Formula & Space group & Functional & Result \\
\hline
C₁₅H₁₀F₂N₂O₅ & No. 7 & r2SCAN+rVV10 & electron effective mass 3.30 m_0 \\
beta-BiCsS₂ & No. 14 & r2SCAN+rVV10 & B/G ratio 2.09; longitudinal wave velocity 2.66 km s⁻¹; transverse acoustic velocity 1.44 km s⁻¹; Debye velocity 1.60 km s⁻¹; Debye temperature 149 K; κph,min 0.30 W/m·K \\
InRuLa₅ & No. 123 & r²SCAN & formation energy -0.3 eV/atom \\
Pr5As2O10Cl & C2/m & r2SCAN shifted to the HSE06 gap & refractive index in the long-wavelength limit 1.99; high-frequency dielectric constant 3.97; real part of the complex refractive index at 589 nm 2.03; optical birefringence (λ → ∞) 0.075; birefringence (λ = 589 nm) 0.080; Abbe coefficient 34 \\
RhZrMg₂ & No. 139 & r²SCAN & average imaginary part of the interband relative permittivity (800–2500 nm) 44 \\
Re₂Cs₃NCl₁₀ & No. 139 & r2SCAN+rVV10 & convex hull distance ΔE_hull 14 meV atom⁻¹; cohesive energy of the solid 3.78 eV/atom; crystallographic density Dx 4.01 g/cm3; formation energy with SOC -1.508 eV/atom \\
AuAgO₂ & No. 98 & r²SCAN & EFG Vzz (Ag) 17.8 ×10²¹ V/m²; electric field gradient asymmetry η at the silver nucleus 0.54; EFG Vzz (O) -10.4 ×10²¹ V/m²; electric field gradient asymmetry η at the oxygen nucleus 0.84; absolute value of the nuclear quadrupole coupling constant of oxygen 6.44 MHz; highest-frequency O NQR line 1.75 MHz \\
Ba3EuF10 & P-1 & r²SCAN & formation energy -3.8 eV/atom \\
Ga₄Zr₂Y & No. 139 & r²SCAN & L* (CIELAB colour) 74; colour parameter a* -2; CIE 1976 b* coordinate -2; chroma C* 3 \\
Zn₅Ag₂Ba & No. 71 & r²SCAN & average Ba Bader charge 1.24 e; average Ag Bader charge -0.59 e; average Zn Bader charge -0.01 e \\
ordered Ba₃AsI₁.₅Cl₀.₅ & No. 12 & r2SCAN+rVV10 & mean Bader atomic volume of barium 30.8 Å^3; mean Bader atomic volume of arsenic 46.7 Å^3; mean Bader atomic volume of iodine 52.1 Å^3; mean Bader atomic volume of chlorine 34.7 Å^3 \\
NpNi₂K₂Se₄ & No. 12 & r²SCAN & net spin moment 0.1 μB per atom \\
IrRhLa₂ & No. 38 & r²SCAN & mean Bader atomic volume of lanthanum 21.7 Å^3; mean Bader atomic volume of rhodium 24.5 Å^3; mean Bader atomic volume of iridium 27.1 Å^3 \\
AgAsSe & Pnma & HSE & calculated band gap 0.1 eV \\
AlZnBaSi₂ & No. 119 & r²SCAN & unscreened Drude plasma energy 4.22 eV; minimum principal-axis bare plasma energy ħω_p,min 3.38 eV; lowest-energy plasmon 12.87 eV; percentage of solar radiation absorbed by an opaque slab 46 %; luminous transmittance of a 10 nm thick film 17 %; spectral width of the hyperbolic regime 0.00 eV \\
GdRbCl₄ & No. 13 & r2SCAN+rVV10 & band center ε_3p − E_VBM of occupied Cl states -1.27 eV \\